A Br atom (in Br2Sb; bonded to Sb; one of 2 alike) of the adsorbed product of the step O-H* + SbBr3 → O-SbBr2* + HBr on α-cristobalite SiO2(101) with 4.9 Q³ silanols/nm² (adsorbate coverage of 0.61 per nm²) was studied in r2SCAN on r2SCAN+rVV10 geometries (remark: the product may have lower forms; less sure, as electrons probably drifted into a level that the hole pulls down), where its QTAIM charge of Br in the presence of the core hole, including the hole's charge equals 0.15 e and its adsorbate's uptake of Bader electrons in response to core ionisation (overstates the charge transfer) equals 0.15.
An ordered monolayer of the carboxylic acid C7H5F9O2 (R-COOH → RCOO* + H*, R = 1H,1H,2H,2H-perfluorohexyl, H* on a surface anion) on bare GaN(10-10) (2.03 molecules per nm², 1 per cell) was studied in BEEF-vdW on rev-vdW-DF2 geometries (remark: this kind of calculation missed its lab check; such changes were mostly too negative), where its work function change upon coating (vacuum level shift, no band bending) equals -0.02 eV.
Within r2SCAN ΔSCF on r2SCAN+rVV10 geometries, a surface Zn atom (bonded to 3 O, and to O of the adsorbate; 1.5 Å below the adsorbate-free surface's top heavy atom) beside the adsorbed product of the step O-ZnMe* + H2O → O-Zn(OH)* + CH4 (earlier: ZnMe2 binds at O-H and loses Me as CH4) on hydroxylated wurtzite ZnO(0001) (5.6 bridging OH/nm²) (adsorbate coverage of 0.92 per nm²) (remark: its lab check passed, but had no case like this; the slab has an unscreened polarization field; the slab's own field lowers the top's lines by roughly 0.2 eV against the substrate's; its calibration, in a metal, may not carry over; the product may have lower forms) is found to have a Zn 2p3/2 binding energy (referenced to the vacuum level of the adsorbate-free surface, calibrated to one measured line) of 1024.12 eV.
Within r²SCAN, an O atom (bonded to 1 Ga and 2 Zn; 3.02 Å from the defect) at an O vacancy (charge +2; the missing O was bonded to 1 In, 1 Ga and 1 Zn; nearest metals Ga at 2.4 Å, Zn at 2.6 Å, In at 2.6 Å, Ga at 2.8 Å and Ga at 2.9 Å) in amorphous In-Ga-Zn oxide (In:Ga:Zn = 1:4:1) (remark: not checked against measurements; a learned potential made the glass; without the cell's charged background, about 0.2 eV higher per unit of positive charge; with the core hole its sign may differ) is found to have an initial-state O 1s core-level shift (CLS) from the mean O binding energy in the defect-free film of -0.24 eV and a defect-induced initial-state shift in the O 1s binding energy of the same atom of 0.20 eV.
Within RPBE//rev-vdW-DF2, SiH2Cl2/Si-terminated CoSi2(111) with an Cl precoverage of 9.0 nm⁻² (lateral cell area: 1.12 nm²) (remark: the same calculation in rev-vdW-DF2 missed its lab check on clean surfaces; the surface itself rearranges; may include a further rebuilding of the surface) is found to have a binding energy to the surface (negative if bound) of 0.14 eV and an adsorption energy penalty vs. the clean surface (positive = weaker binding) of -0.04 eV.
Within LC-ωPBE-D3(BJ)/SMD//B3LYP-D4, the aqueous cleavage of the Si-Ge bond of Si(SiH3)2(OH)-GeH3 (a cluster model of SiGe) by HF2⁻ (3 further explicit waters, etchant at 1 mol/L, associative path) (remark: this method missed its lab check; the change with temperature is unreliable; ωB97M-V's barriers for Ge and SiGe are far above those from measured etch rates) is found to have a log10 of the per-bond transition state theory rate in s⁻¹ at 80 °C in 1 M etchant of 1.3.
the polar Pca2₁ phase of ZrO2 with 12.5 cat.% Eu and compensating vacancies on 3.12% of O sites (at zero stress, single quasirandom Zr28Eu4O62 supercell without domain walls, tensor axes: 1 long axis, 3 along P (P = 0 in fluorite)) was studied in r2SCAN+rVV10 (remark: not checked against measurements; a more distorted form of the stress-free polar phase is lower), where its second-order elastic constant C44 equals 68 GPa, its second-order elastic constant C55 equals 65 GPa and its second-order elastic constant C66 equals 96 GPa.
CH2OH adsorbed on Cl-precovered Ir(111) with 7.8 Cl atoms per nm² (lateral cell area: 1.03 nm²) was studied in r2SCAN+rVV10//rev-vdW-DF2 (remark: the same calculation in rev-vdW-DF2 missed its lab check on clean surfaces; the layer rearranges into a higher form than its reference, and a lower one may exist; the search may have missed a lower arrangement of the layer), where its ΔE_form with CH4, H2O and H2 gases as the energy reference equals 1.25 eV and its adsorption energy penalty vs. the clean surface (positive = weaker binding) equals 0.57 eV.
A Ga atom (bonded to 4 O; 3.08 Å from the defect) at interstitial H (charge +1; as a hydroxyl; nearest metals Ga at 2.4 Å, Zn at 2.5 Å, Ga at 2.8 Å, Zn at 2.9 Å and Ga at 3.1 Å) in amorphous oxide with a metal composition of In:Ga:Zn = 3:2:1 was studied in r²SCAN (remark: not checked against measurements; a learned potential made the glass; without the cell's charged background, about 0.2 eV higher per unit of positive charge; with the core hole its sign may differ), where its initial-state Ga 1s core-level shift (CLS) from the mean Ga binding energy in the defect-free film equals 0.22 eV and its defect-induced initial-state shift in the Ga 1s binding energy of the same atom equals 0.07 eV.
Ti on Al's site in wurtzite AlN [P63mc] (net spin 0 μB at charge +1 and 1 μB at charge 0) was studied in HSE (remark: such energies were too low in their lab check), where its vertical emission energy for radiative electron capture at charge state +1 equals 1.18 eV, its vertical photoionisation energy for electron release from charge state 0 equals 2.91 eV, its vertical emission energy for radiative capture of a hole by the defect in charge state 0 equals 2.68 eV and its vertical photoionisation energy for hole release from charge state +1 equals 4.41 eV.
Within HSE, a Ga atom (bonded to 3 N at 1.99 to 2.12 Å and 1 Al at 2.76 Å; 1.8 Å from the defect's centre; 3.3 Å into the Al0.25Ga0.75N from the interface at the Ga face (0001) of Al0.25Ga0.75N) at an N vacancy (charge -1; 4.0 Å into the Al0.25Ga0.75N from the interface at the Ga face (0001) of Al0.25Ga0.75N) in a stack of Al0.25Ga0.75N(0001)–Al2O3 interface structure (remark: one small model of the interface; the glass has partly ordered) is found to have a q_IAO(Ga) in the ground state of 0.44 e.
A recoil event initiated on the tungsten sublattice of tungsten diselenide (WSe2) (2H stacking, CN = 6 (Se), 150-atom cell, 0 K, cell parameters from r2SCAN+rVV10, launched in the [-1 0.5 0.5 0.29] direction, 24° off the nearest bond, miss distance 1.0 Å from the Se atom 2.3 Å in front, one MD trajectory, 35.7 eV PKA) was studied in r²SCAN (remark: not checked against measurements), where its excess energy of the relaxed damaged cell over the undamaged cell equals 14.31 eV.
Within GGA-PBEsol, the A-type step on the (111) surface of platinum (Pt) [Fm-3m, cubic] (vicinal model: unreconstructed (223), single-height steps, terrace width = 11.2 Å) is found to have an E_step(unrelaxed) − E_step(relaxed) per step period of 220 meV, an excess broken bonds over the flat terrace per repeat unit of the step edge (bond length ≤ 3.32 Å) of 2, a periodicity L along the step direction of 2.77 Å and a height of the surface step of 2.26 Å.
The reaction Mn(THF)2* + 2 Cl* → Mn vacancy + MnCl2(THF)2(g) at a top Mn atom (originally bonded to 5 Cl) on MnCl2(10-14) (A = 1.58 nm² per surface cell) was studied in rev-vdW-DF2//r2SCAN+rVV10 (remark: not checked against measurements; a state may be metastable), where its etch product desorption energy equals 1.98 eV.
Within r²SCAN, a silver dopant on a beryllium site in wurtzite BeO [No. 186] is found to have a nearest-neighbor Ag-O distance (charge state -3) of 2.14 Å and an off-centre displacement of the Ag atom at charge -3 of 0.13 Å.
A Si atom (in SiH3; bonded to 3 H, and to 3 W of the surface) of the adsorbed product of the step SiH3(NiPr2) → SiH3* + NiPr2* on W(110), with half a layer of O in threefold hollows (2×1) (coverage 0.88 per nm²) was studied in r2SCAN ΔSCF on r2SCAN+rVV10 geometries (remark: its lab check passed, but had no case like this; the product may have lower forms), where its Si 2p3/2 core-level binding energy relative to E_F (calibrated against one experimental peak) equals 99.41 eV.
Zn substituting for Sc at the Σ5 (310)[001] symmetric tilt grain boundary in L12 Al3Sc (substituting on the most open Sc site, one solute atom per 1.06 nm²) was studied in r²SCAN (remark: not checked against measurements; the solute relaxes over 1 Å off that site), where its segregation energy relative to a substitutional site in bulk Al3Sc (negative = favorable segregation) equals -0.59 eV.
A surface Hf atom (bonded to 5 O and N, and to O of the adsorbate; 1.2 Å below the adsorbate-free surface's top heavy atom) beside intact adsorbed EtOH on aminated (001) surface of monoclinic HfO2 with 3.8 bridging NH2 and 3.8 bridging OH groups per nm² (adsorbate coverage of 0.95 per nm²) was studied in PBEsol ΔSCF on r2SCAN+rVV10 geometries (remark: its lab check passed, but had no case like this; the surface is metastable, as it has a lower form; less sure for a transition metal in a compound), where its Hf 4f7/2 binding energy shift relative to the substrate peak equals -0.15 eV.
Within G0W0@ωB97X-D3(BJ)//ωB97X-D3(BJ), gaseous MgCl(NH2) (name: amidochloromagnesium) (remark: not checked against measurements) is found to have a BE of occupied level 2 (levels counted from the highest, degeneracies grouped) of 11.5 eV, a BE of occupied level 3 (levels counted from the highest, degeneracies grouped) of 12.3 eV, a BE of occupied level 4 (levels counted from the highest, degeneracies grouped) of 13.2 eV, a BE of occupied level 5 (levels counted from the highest, degeneracies grouped) of 15.7 eV, a BE of occupied level 6 (levels counted from the highest, degeneracies grouped) of 24.0 eV and a BE of occupied level 7 (levels counted from the highest, degeneracies grouped) of 25.5 eV.
S on Si's site next to interstitial H in diamond cubic Si [Fd-3m] (charge 0, spin 1/2, about C3v symmetry, nucleus: Si with 4 Si at 2.36 to 2.37 Å, 5.91 Å from the atom with the most spin, mean of 6 alike) was studied in HSE (remark: the cell is far too small for this state), where its net spin within the atom's Voronoi cell equals 0.009 electrons, its N_s↑ − N_s↓ in the atom's PAW sphere equals 0.002 electrons and its N_p↑ − N_p↓ in the atom's PAW sphere equals 0.002 electrons.
Within r²SCAN, an O atom (bonded to 3 In; 2.77 Å from the defect) at two interstitial H from a split H2 (charge 0; as one H on metal and a hydroxyl; the metals nearest to either H are In at 1.9 Å, In at 2.0 Å, In at 2.5 Å, In at 2.6 Å and In at 2.7 Å) in amorphous oxide with a metal composition of In:Ga:Zn = 10:1:1 (remark: not checked against measurements; a learned potential made the glass; with the core hole its sign may differ) is found to have an initial-state O 1s core-level shift (CLS) from the mean O binding energy in the defect-free film of -0.30 eV and a defect-induced initial-state shift in the O 1s binding energy of the same atom of 0.17 eV.
Within r2SCAN on r2SCAN+rVV10 geometries, the adsorbed product of the step O-H* + O-GaMe2* → (O)2GaMe* + CH4 (earlier: GaMe3 binds at O-H and loses Me as CH4) on hydroxylated β-Ga2O3(010) (5.8 terminal OH/nm², 5.8 bridging OH/nm²) (adsorbate coverage of 0.73 per nm²) (remark: the product may have lower forms) is found to have a ΔE_vac (adsorbate-covered minus adsorbate-free surface) of 0.19 eV.
Within r2SCAN-D4//ωB97X-D3(BJ), the initial complex formed between Ti(NH2)3Br and NH3 in the gas phase before protolytic cleavage to Ti(NH2)4 and HBr (multiplicity: singlet) (remark: not checked against measurements) is found to have a H − H(separated reactants) at 298 K of -37.3 kJ mol⁻¹.
one adsorbed Cl atom on an Zn(0001) substrate was studied in RPBE (remark: the same calculation in r2SCAN+rVV10 missed its lab check on barriers), where its surface migration energy by the hopping mechanism, easiest direction equals 0.068 eV.